{"compound": "Zr2YN3", "space_group": "I4/mmm", "system": "O_N defect (next to 1 Y and 5 Zr), sublattice concentration 1/15", "method": "MACE-MPA-0 (machine-learned potential)", "energy of substitution [eV]": -1.81}
{"compound": "Al3In2Sc3N8", "space_group": "P2/m", "system": "Sn_Al defect (site 1 of 2), sublattice concentration 1/6", "method": "LDA", "remark": "doubtful: it includes the strain energy of another functional's geometry", "energy of substitution [eV]": 4.20}
{"compound": "Al2Pd", "space_group": "Fm-3m", "system": "Sb_Pd defect, sublattice concentration 1/16", "method": "GGA-PBEsol", "remark": "doubtful", "energy of substitution [eV]": 1.86}
{"compound": "TiZrSe4", "space_group": "P2/m", "system": "Sc_Zr defect, sublattice concentration 1/4", "method": "r2SCAN+rVV10", "remark": "doubtful: it includes the strain energy of another functional's geometry", "energy of substitution [eV]": 0.02}
{"compound": "Sb2Se2Te", "space_group": "R-3m", "system": "Ag_Sb defect, sublattice concentration 1/14", "method": "MACE-MPA-0+D3(BJ) (machine-learned potential)", "energy of substitution [eV]": 0.34}
{"compound": "Al7GaAs8", "space_group": "Amm2", "system": "Si_Al defect (site 4 of 4), sublattice concentration 1/21", "method": "GGA-PBEsol", "remark": "doubtful", "energy of substitution [eV]": 1.57}
{"compound": "MoVS3Se", "space_group": "P1", "system": "Sb substituting for Mo (next to 4 S and 2 Se), 1 in 4", "method": "r²SCAN", "remark": "doubtful: it includes the strain energy of another functional's geometry", "energy of substitution [eV]": 4.50}
{"compound": "Al3La9N2", "space_group": "P-3m1", "system": "Ga_Al defect (site 2 of 2), sublattice concentration 1/6", "method": "OFR2", "remark": "doubtful: it includes the strain energy of another functional's geometry", "energy of substitution [eV]": -0.28}
{"compound": "SnIn2SrO6", "space_group": "R3", "system": "Rb_Sr defect, sublattice concentration 1/4", "method": "r2SCAN+D3(BJ)-ATM", "remark": "doubtful: it includes the strain energy of another functional's geometry", "energy of substitution [eV]": 5.66}
{"compound": "Zn4SSeTe2", "space_group": "R3m", "system": "Sb_Zn defect (next to 3 S and 1 Te), sublattice concentration 1/16", "method": "r2SCAN+D3(BJ)", "energy of substitution [eV]": 2.60}
{"compound": "Zn2Si2P3As", "space_group": "C2", "system": "Sb_As defect, sublattice concentration 1/4", "method": "GGA-PBEsol", "energy of substitution [eV]": 0.84}
{"compound": "PdIn", "space_group": "Pm-3m", "system": "Ca substituting for Pd, 1 in 16", "method": "HSE", "energy of substitution [eV]": 1.70}